Calculated properties

PBEsol gives LiCuSi4P6 (Cm) an energy of formation of -0.26 eV per atom.
PBEsol predicts that Sn₅ZnS₃Se₃ (#146) (constrained to the Cd₅ZnS₃Se₃ lattice) has a density of states within about 0.4 eV of the Fermi level of 0.341 states/eV per atom.
r2SCAN predicts that Ta₂W₃Mn (#166) (constrained to the Ta₂V₃Mn lattice) has a mean distance to the nearest neighbour of 2.594 Å and a mean distance from the W site to its 6 nearest neighbours of 2.491 Å.
PBEsol predicts that SrAgO₂ (#123) has an elastic Debye temperature of 384.0 K.
HSE06 gives Mg₈SeSTe₆ (#6) a density of 3.567 g/cm³, a mean distance to the nearest neighbour of 2.627 Å, a lattice constant a of 7.233 Å, a lattice constant b of 8.926 Å, a lattice constant c of 7.723 Å and a β of the conventional cell of 90.01 °.
vdW-DF3-opt2 gives Zr₂InN (#160) a volume of 17.3 Å³ per atom.
MGGAC predicts that In₂Te₅ (#87) has a hole mass (harmonic mean over directions) of 0.584 m_e.
PET-MAD-S 1.6+D3(BJ) (machine-learned potential) predicts that Hg3CdSeTe3 (Pmm2) has an energy of formation of -0.29 eV per atom.
Tersoff (force field) predicts that GeSi7 (P-4m2) (-4.5% uniaxial strain along [001]) has a volume of 20.0 Å³ per atom.
r2SCAN+D3(BJ) gives SbSeCl (#12) a lowest optical phonon at the zone centre (negative if imaginary) of 23.49 cm⁻¹.
HSE06 gives K3Na6As2P (Immm) (-3% biaxial strain in the (010) plane) a volume of 23.6 Å³ per atom.
TPSS predicts that Cs₂SrH₄ (#139) (constrained to the Cs₂CaH₄ lattice) has a computed smallest direct gap of 3.110 eV.